Au (Fm-3m), (001) surface, 10.2 Å film
functional: LDA (VWN)
near-Fermi-level density of states (DOS, window half-width ≈ 0.2 eV): 0.269 states/eV per atom

Ga3PSb2 (P3m1), neutral Sb vacancy (site 3 of 4), 36-atom cell, from the pure elements
functional: GGA-PBE
ΔEf: 2.1 eV